First-principles data

Task: estimate the DFT-r2SCAN result for PtCu2Al (P-3m1, trigonal).
Answer: orientationally averaged ρλ figure of merit 9.059 10⁻¹⁶ Ω m², in-plane ρλ product 7.180 10⁻¹⁶ Ω m², c-axis resistivity–mean free path product 19.01 10⁻¹⁶ Ω m², ν_H 0.323, polycrystalline longitudinal sound velocity 4.915 km/s and polycrystalline transverse sound velocity 2.513 km/s